Simulation summary

## Ca5(O2)(PO4)3 (space group P63/m)
r2SCAN meta-GGA results
P 3p electron count per atom (filled states): 1.0
occupied P 3p band centre relative to EF: -6.13 eV
O 2p electron count per atom (filled states): 5.0
occupied O 2p band centre relative to EF: -3.93 eV

## orthorhombic Ni2LiO4 (space group Imma)
HSE06 hybrid DFT results
theoretical band gap Eg: 1.8 eV